Calculated properties

At the DFT-PBE level, tetragonal CaNa₂NI [No. 123] (+1.5% uniaxial strain along [100]) shows a ΔE vs. the undeformed cell of 0.689 meV atom⁻¹ and a uniaxial stress (tension positive) of 0.615 GPa.
According to PET-OMat-S (machine-learned potential), CuPt-ordered Ga₂PAs [No. 160] (+2.4% uniaxial strain along [0001]) has a ΔE vs. the undeformed cell of 5.276 meV atom⁻¹ and a uniaxial stress (tension positive) of 3.116 GPa.